Computed values

the gas-phase reaction W(NMe2)6 + H2O → W(NMe2)5(OH) + HNMe2; transition-state theory on r2SCAN-D4//PBE0-D3(BJ) (remark: not checked against measurements; the barrier from the reactants' complex may be much higher); log10 k_eff (s⁻¹) per molecule at 100 Pa co-reactant pressure and 200 °C -18.4; log10 k_eff (s⁻¹) per molecule at 100 Pa co-reactant pressure and 300 °C -14.8; log10 k_eff (s⁻¹) per molecule at 100 Pa co-reactant pressure and 400 °C -12.3
aqueous cleavage of the Si-O bond of SiF2-O in the ring SiF2O(SiH2O)4 (a cluster model of SiO2) by HF2⁻, 3 further explicit waters, etchant at 1 mol/L, associative path; LC-ωPBE-D3(BJ)/SMD//B3LYP-D4 (remark: this method missed its lab check); Gibbs free energy of the reactant complex relative to the separated reactants at 25 °C 28.0 kJ/mol; G_rel of the 1st TS (forming Si–F bond, 25 °C, zero at separated reactants) 34.6 kJ/mol; ΔG(INT1, adduct) at 25 °C relative to separated reactants 2.2 kJ/mol; free energy of the second transition state (Si–F bond formation and hydrogen transfer) with respect to the isolated reactants at 25 °C 28.0 kJ/mol; free energy of intermediate 2 (an adduct) with respect to the isolated reactants at 25 °C 2.9 kJ/mol; relative free energy ΔG of the adduct INT3 at 25 °C with the separated reactants as reference -4.9 kJ/mol